cyclo[CH2CH2CH2CHCHCH] adsorbate on C54-structured TiSi2(111) with Si termination; RPBE//rev-vdW-DF2 (remark: the same calculation in rev-vdW-DF2 missed its lab check); formation energy (against CH4(g) and H2(g)) 6.85 eV
gas-phase reaction AlH(CH3)F → AlHF + CH3; r2SCAN-D4//PBE0-D3(BJ) (remark: not checked against measurements); reaction enthalpy at 298 K 323.0 kJ/mol
pentatungsten trisilicide (space group I4/mcm), W–vacancy pair on the Si sublattice; r2SCAN (remark: this method missed its lab check on diffusion in compounds); effective formation energy (stoichiometric crystal at 300 °C) 1.24 eV
bare a-InGaZnO4 surface, surface O atom (bonded to Ga and In, and to Al of the adsorbate; 0.3 Å below the adsorbate-free surface's top heavy atom) beside intact adsorbed AlCl3, coverage 0.86 per nm²; r2SCAN ΔSCF on r2SCAN+rVV10 geometries (remark: its lab check passed, but had no case like this; one small patch, and a learned potential made the glass); core-level O 1s binding energy (from the vacuum level of the adsorbate-free surface, calibrated to one measured line) 536.55 eV; core-level O 1s binding-energy shift (relative to the substrate's own line) 0.52 eV; initial-state part of the O 1s shift (relative to the substrate's own line) 0.01 eV; final-state (screening) part of the O 1s shift (relative to the substrate's own line) 0.51 eV
amorphous mixed oxide of indium, gallium and zinc in the atomic proportions 1:3:6, Zn atom (bonded to 4 O; 2.47 Å from the defect) at interstitial H (charge +1; as a hydroxyl; nearest metals Zn at 2.5 Å, Zn at 2.5 Å, In at 2.7 Å, Ga at 2.9 Å and Zn at 3.0 Å); LAK on r2SCAN geometries (remark: such values missed their lab check; a learned potential made the glass; the structure isn't a minimum in HSE06; the sign means little, as η is near 1); quadrupole coupling C_Q of ⁶⁷Zn -26.4 MHz
amorphous SiO2 with 4.1 OH per nm², RuO4 adsorbed on a full inhibitor layer of trimethoxy(phenyl)silane (bound by SiPh(OMe)3 + H* → SiC8H11O2* + CH4O; 2.1 per nm²), 1.45 nm² cell; rev-vdW-DF2//r2SCAN+rVV10 (remark: not checked against measurements; one patch of a glass that a learned potential made; the slab has a lower form); molecular adsorption energy (negative if bound) -0.41 eV
aqueous half-reaction [Co(NH3)5(H2O)]³⁺ + e⁻ ⇌ [Co(NH3)5(H2O)]²⁺; ωB97M-V/C-PCM//B3LYP-D4 with no outer waters and a literature proton hydration energy (remark: the same calculation in ωB97M-V/SMD missed its lab check); standard reduction potential vs SHE 1.29 V
SiBrCl(ads) → SiBr(ads) + Cl(ads) on HfSi(210) (Si termination, b < c < a setting); r2SCAN+rVV10//rev-vdW-DF2 (remark: the same calculation in rev-vdW-DF2 missed its lab check); activation barrier from the adsorbed reactant 0.18 eV
Ru(0001) (clean surface), bis(cyclopentadienyl)ruthenium adsorbed on a full inhibitor layer of acetic acid (bound by AcOH → C2H3O2* + ½ H2; 7.6 per nm²), less one molecule per cell,, 1.57 nm² cell; rev-vdW-DF2//r2SCAN+rVV10 (remark: not checked against measurements); molecular adsorption energy (negative if bound) -0.40 eV
Ta(NH2)(HF)* → Ta(NH2)* + HF* on TaN(10-11) (ε phase, N-term.); rev-vdW-DF2 (remark: freeing the products takes more than this barrier; a reactant or product has no intact minimum); Ta-F distance in the transition state (breaking bond) 3.46 Å; magnitude of the transition state's imaginary frequency (rigid slab) 60 cm-1; net Bader charge on the adsorbate in the transition state 0.55 e; zero-point correction to the forward barrier 0.00 eV
gas-phase reaction B(NEt2)3 + HF → BF(NEt2)2 + HNEt2; r2SCAN-D4//PBE0-D3(BJ) (remark: not checked against measurements; the barrier from the reactants' complex may be much higher); activation enthalpy at 298 K (one step, from separated reactants) 29.9 kJ/mol
pyrrole adsorbed on bare Co(0001), coverage 1.19 per nm², intact; rev-vdW-DF2 (remark: the same calculation in r2SCAN+rVV10 missed its lab check); adsorption energy (negative if bound) -1.37 eV